At the WC level, CoNi3 (R-3m) (-1% uniaxial strain along [0001]) shows a calculated band-gap energy of 0.00 eV.